AuMo<sub>2</sub>N (space group No. 164); r2SCAN meta-GGA; density: 12.56 g/cm³; cohesive energy: 5.06 eV/atom; states at Fermi level: 0.638 per eV per atom